Q: What does the study of a defect in HSE06 (with r2SCAN's lattice and size correction) give for titanium on the tin site (Ti(Sn)) in Be2Sn2As3P (C2)?
A: The defect acceptor ionization energy E_A − E_V calculated with HSE06 is 0.69 eV and the deepest defect transition level measured from the nearer of the VBM and CBM (HSE06) is 0.68 eV.

Q: What does the study of a defect in HSE06 (with r2SCAN+rVV10's lattice and size correction) give for cobalt on the magnesium site (Co(Mg)) in Mg4Se3S (R3m)?
A: The defect acceptor ionization energy E_A − E_V calculated with HSE06 is 3.40 eV and the deepest defect transition level measured from the nearer of the VBM and CBM (HSE06) is 0.28 eV.

Task: estimate the the study of a defect in HSE06 (with r2SCAN's lattice and size correction) result for O vacancy in ilmenite-type LiNbO3 (R-3).
Answer: defect acceptor ionization energy E_A − E_V calculated with HSE06 4.66 eV, energy distance from the anion vacancy's deepest charge transition level to the closer band edge with the HSE06 hybrid functional 1.61 eV and donor ionisation energy E_C − E_D calculated with HSE06 1.61 eV

Q: What does the study of a defect in HSE06 (with r2SCAN's lattice and size correction) give for cobalt on the cadmium site (Co(Cd)) in BeCdSi2P4 (I-4)?
A: The defect acceptor ionization energy E_A − E_V calculated with HSE06 is 1.68 eV and the deepest defect transition level measured from the nearer of the VBM and CBM (HSE06) is 0.37 eV.